DFT results

When the first transition state in the aqueous cleavage of the Si-H bond of Si(BH3⁻)(SiH3)(OH)-H (a cluster model of silicon with boron) by F⁻ (3 further explicit waters, etchant at 1 mol/L, associative path; at this point: Si-F forms) is calculated with B3LYP-D4/C-PCM (remark: continuum solvation is poor at so high a charge), the length of the Si–H bond to the leaving group is 1.579 Å, the magnitude of the imaginary frequency ν‡ is 108 cm-1, the interatomic distance r(Si-F) for the developing bond is 2.168 Å and the angle between the incoming and leaving groups at the reaction center is 166 °.
When gaseous SiH2(tBu)⁻ (singlet, anion of: (tert-butyl)dihydridosilicon) is calculated with ωB97X-D3(BJ), the distance between the central Si atom and a coordinating H atom is 1.545 Å, the distance between the central Si atom and a coordinating C atom is 1.975 Å, the C–Si–H angle is 97 ° and the H–Si–H valence angle is 95 °.
When the intermediate in the aqueous oxidation of the Si-H bond of Si(GeH3)2(SiH3)-H (a cluster model of SiGe) by H2O2 (3 further explicit waters, etchant at 1 mol/L, multistep oxidation; at this point: adduct) is calculated with B3LYP-D4/C-PCM, the length of the Si–H bond to the leaving group is 1.494 Å, the new-bond length d(Si–O) is 1.956 Å and the entering group–reaction centre–leaving group bond angle is 87 °.
We ran ωB97X-D3(BJ) on the gas-phase ligand-exchange reaction SiHCl$_3$ + AlI$_3$ → SiCl$_3$I + AlHI$_2$ and found that its length of the reacting Si–H bond in the first reactant is 1.47 Å, its Si–H Mayer bond order in the first reactant (reacting bond) is 0.94, its Hirshfeld charge of Si in the first reactant is 0.35 e, its second reactant's reacting Al–I bond length is 2.43 Å, its BO_Mayer(Al–I) of the reacting bond in reactant 2 is 1.29 and its q$_{Hirshfeld}$(Al) in reactant 2 is 0.35 e.
We ran B3LYP-D4/C-PCM on the second transition state in the aqueous oxidation of the Si-H bond of Si(OH)-H on an edge of a ten-atom cage cut from silicon and capped with H, as on a (100) face (a cluster model of silicon) by peracetic acid (3 further explicit waters, etchant at 1 mol/L, multistep oxidation; at this point: H-O forms, Si-H breaks, O-O breaks and 3 H transfers) and found that its length of the Si–H bond to the leaving group is 1.585 Å and its magnitude of the imaginary frequency ν‡ is 561 cm-1.
When the intermediate in the aqueous cleavage of the Si-H bond of Si(OH)F2-H by water (3 further explicit waters, in pure water, associative path; at this point: adduct) is calculated with B3LYP-D4/C-PCM, the length of the Si–H bond to the leaving group is 1.468 Å.
When the homogeneous gas reaction SiH$_3$N(CH$_3$)$_2$ + OH → SiH$_2$N(CH$_3$)$_2$ + H$_2$O (abstraction route) is calculated with ωB97X-D3(BJ), the length of the reacting Si–H bond in the first reactant is 1.49 Å, the Si–H Mayer bond order in the first reactant (reacting bond) is 0.95 and the Hirshfeld charge of Si in the first reactant is 0.34 e.
When the activated complex through which SiH$_2$Cl$_2$ oxidatively adds to Ru(CH$_2$CHCH$_2$)$_2$ in the gas phase to yield RuH(CH$_2$CHCH$_2$)$_2$(SiHCl$_2$) (singlet PES, step 2/2) is calculated with ωB97X-D3(BJ), the d(Si–H) for the bond broken by the reaction is 1.99 Å, the Mayer bond order of the reaction's scissile Si–H bond is 0.32, the Ru–Si separation for the bond created by the reaction is 2.28 Å, the Mayer bond order of the Ru–Si bond formed in the reaction is 0.80, the Ru–H separation for the bond created by the reaction is 1.60 Å and the Mayer bond order of the Ru–H bond formed in the reaction is 0.63.